compound	functional	remark	k_hop per path along the easiest direction (T = 25 °C) [s⁻¹]	k_hop per path along the easiest direction (T = 100 °C) [s⁻¹]	k_hop per path along the easiest direction (T = 250 °C) [s⁻¹]	k_hop per path along the easiest direction (T = 400 °C) [s⁻¹]
a single Co adatom on Cu(111) under 3% of biaxial tension	transition-state theory on r2SCAN+rVV10	not checked against measurements; only a scale, as the barrier is under 3 kT	4e+11	5.7e+11	8.4e+11	1e+12